Calculated properties

trigonal Hf₄VTa₅Si₆ (P3) was studied in DFT-LDA, where its density of states within about 0.4 eV of the Fermi level equals 0.688 states/eV per atom.

rhombohedral Li₂SbVO₆ (R-3) was studied in PET-MAD-S 1.6 (machine-learned potential), where its lowest optical phonon at the zone centre (negative if imaginary) equals 150.3 cm⁻¹.